First-principles data

According to DFT (r2SCAN), D1a Ni4W (remark: not checked against measurements) has a squared Drude plasma energy (along a) of 8.47 eV² and a squared Drude plasma energy (along c) of 15.9 eV².